When a (100) slab of tetragonal In4GaAsSb4 (space group No. 119) (9.0 Å film) is calculated with DFT-PBEsol, the ionization energy is 4.6 eV. When a (001) surface slab of cerous sulfide (about 8 Å thick, with Se for the outermost S) is calculated with DFT (r2SCAN), the ionization energy is 3.9 eV. When a (010) slab of alpha-dirubidium telluride (8.2 Å film) is calculated with optB88-vdW, the ionization energy is 3.5 eV. Experimentally, Rb2Te (phase not stated) has an ionisation energy of 3.7 eV (photoemission threshold). When a (110) slab of monoclinic SrSb2 (space group No. 11) (6.4 Å film) is calculated with r2SCAN+SOC, the ionization energy is 4.3 eV. When a (001) slab of beta-potassium tetrahydridoborate (16.3 Å film) is calculated with TASK, the ionization energy is 7.1 eV. When a (100) slab of tetragonal Ga2Al3Sb5 (space group No. 119) (6.5 Å film) is calculated with DFT (r2SCAN), the ionization energy is 5.0 eV. When a (010) slab of monoclinic PbCdOCl2 (space group No. 14) (12.1 Å film) is calculated with hybrid DFT (HSE06), the ionization energy is 7.8 eV. When a (100) slab of orthorhombic Cd5S2Te3 (space group No. 44) (8.8 Å film) is calculated with DFT (LDA), the ionization energy is 5.7 eV. When a (100) surface slab of CsHSe (about 10 Å thick (on the ordered crystal's own axes), with Rb for the outermost Cs) is calculated with TASK, the ionization energy is 4.3 eV. When a 2D form of monoclinic Hf3PtS8 (space group No. 10) (1 layer) is calculated with TASK, the ionization energy is 6.7 eV. When the (110) surface of CoAsO4 (space group Imma) (4.0 Å film) is calculated with DFT (r2SCAN), the ionization energy is 6.9 eV. We ran vdW-DF3-opt1 on the (010) surface of Cd4S3Te (space group Cm) (4.2 Å film) and found that its ionization energy is 6.1 eV. We ran r2SCAN+rVV10 on a (11-20) slab of trigonal SrAg2Te2 (space group No. 164) (13.9 Å film) and found that its ionization energy is 4.6 eV. We ran DFT-PBEsol on a (11-20) slab of trigonal PbSn2Se2Te (space group No. 156) (4.3 Å film) and found that its ionization energy is 4.7 eV. We ran DFT (LDA) on a 2D form of germanous oxide and found that its ionization energy is 6.1 eV. We ran DFT (r2SCAN) on a (100) slab of tetragonal Cd5SeTe4 (space group No. 119) (9.1 Å film) and found that its ionization energy is 5.6 eV.